First-principles data

r2SCAN molecular dynamics predicts that the recoil ejection of F from the surface of H/Si(111) (initially one H atop each surface Si) with 0.9 × 10¹⁴ cm⁻² of the H replaced by F (kick along the outward normal to the F atom, which has 1 F-Si bond to the surface and is outermost, 1.15 nm² cell at 0 K, one trajectory after a recoil of 6.639 eV) has an elevation of F relative to its starting height at an elapsed time of 6.88 fs of 0.53 Å, an elevation of F relative to its starting height at an elapsed time of 15.17 fs of 1.06 Å, an elevation of F relative to its starting height at an elapsed time of 24.17 fs of 1.52 Å, an elevation of F relative to its starting height at an elapsed time of 36.17 fs of 2.01 Å and an elevation of F relative to its starting height at an elapsed time of 51.17 fs of 2.53 Å.